First-principles data

compound, symmetry, theory, result
C14 Mn₂Pr, "P6₃/mmc, No. 194", r2SCAN, bare conduction-electron plasma energy Ep 1.80 eV; position of the lowest plasmon resonance 12.31 eV; plasmonic FOM (−Re ε/Im ε) at 633 nm 0.39; fraction of incident sunlight absorbed by an opaque specimen 38 %; VLT (10 nm film) 27 %; average imaginary part of the interband relative permittivity (800–2500 nm) 52
triclinic Ta₂CrO₆, "P-1, No. 2", HSE06, calculated bandgap energy 1.2 eV
orthorhombic CmWN₃, "Ama2, No. 40", HSE06, calculated direct gap Eg^dir 2.44 eV; calculated band gap with SOC 2.19 eV
monoclinic ZnCu₆Mn, "C2/m, No. 12", r2SCAN, "plasma energy 5.34 eV; rms band velocity at the Fermi level 6.91 ×10⁵ m/s; ρ0λ product 12.7 ×10⁻¹⁶ Ω m²; ωp,min 4.30 eV; maximum plasma frequency 5.96 eV; ρ × λ (best axis) 10.6 ×10⁻¹⁶ Ω m²"